La_Zr + V_O complex at the (010)-plane 180° domain wall in Pca2₁ orthorhombic ZrO2, opposite sign of tetragonal distortion in the two domains, no polar-layer offset, local Pbca structure, defect of charge +1 at fractional coordinates (0, 0, 0) and (-0.25, -0.25, -0.25) of the paraelectric parent, 3-coordinated oxygen site, wall area 54 Å² per defect by r2SCAN+rVV10 (remark: not checked against measurements; the defect changes its form as the wall passes; a layer can be half reversed, so the wall's places are only nominal; uncorrected for its images' field, which can attract the wall) => defect binding energy at the domain wall, where positive values favor binding -0.019 eV
Te in place of Hf at the 180° domain wall on (010) in polar orthorhombic (Pca21) Hf0.5Zr0.5O2, with the tetragonal pattern reversed and the polar layers in register, which is locally Pbca, cations ordered in planes that alternate along c, charge 0, defect at (0, 0, 0) of the non-polar parent's cell, one defect per 53 Å² of wall by HSE06 on r2SCAN+rVV10 geometries (remark: not checked against measurements) => defect binding energy at the domain wall, where positive values favor binding 0.036 eV, absolute value of the defect energy difference between the two domains 0.001 eV
Zr(Hf) substitutional point defect at the 180° domain wall with (010) wall plane in FE orthorhombic Pca2_1 HfO2, with the tetragonal pattern kept and the polar layers in register, at -1% biaxial strain across the polar axis, charge 0, defect at (0, 0, 0) of the non-polar parent's cell, one defect per 53 Å² of wall by LDA on r2SCAN+rVV10 geometries (remark: not checked against measurements) => defect binding energy at the domain wall, where positive values favor binding 0.035 eV, absolute value of the defect energy difference between the two domains 0.000 eV
Mg_Al at the 180° (10-10) domain wall in wurtzite AlN, zigzag IDB*, εxx = εyy = +2% with z along the polar axis, charge q = -1, 1 defect per 93 Å² of domain wall by r2SCAN on r2SCAN+rVV10 geometries (remark: not checked against measurements; uncorrected for its images' field, which can attract the wall) => defect binding energy at the domain wall, where positive values favor binding 0.108 eV, absolute value of the defect energy difference between the two domains 0.000 eV